With r²SCAN+D3(BJ), we obtain for a (112̄0)-oriented silver aluminum disulfide surface (space group #166) (d_slab = 12.3 Å) an electron affinity of 3.98 eV.
Calculations on substitutional Al on the Pb site in AuCu3-type UPb₃ (space group #221) (1 of 24 replaced) with DFT (LDA) (remark: not the ground state) yield a density of states within about 0.4 eV of the Fermi level of 2.050 states/eV per atom, a spin polarisation near the Fermi level of 61.62 %, a net spin moment of the cell of 18.75 μB and a largest spin moment on one atom of 2.180 μB.